Calculated properties

O vacancy with 2 neighboring O replaced by 2 N, near the a-SiO2/a-InGaZnO4 interface, 0.8 Å deep in a-InGaZnO4, measured from interface 1 by DFT (r2SCAN) (remark: one site in one model; shallow levels aren't counted; involves a charge at which two N have bonded as N2 or its anion; includes a wider rearrangement of the stack; its depth differs with its charge) -> stable charge state at the a-InGaZnO4 VBM 6 e
O vacancy with added N near the amorphous Al2O3/amorphous InGaZnO4 interface, 1.5 Å deep in a-InGaZnO4, measured from interface 1 by hybrid DFT (HSE06) (remark: one site in one model; shallow levels aren't counted; the passivant doesn't stay bonded at the defect; the defect moves or rebonds away from this site; a nearby site is lower; a lower state of another sort isn't counted; includes a wider rearrangement of the stack; a more oxidized form may be more stable; its depth differs with its charge) -> stable charge state at the a-InGaZnO4 VBM 5 e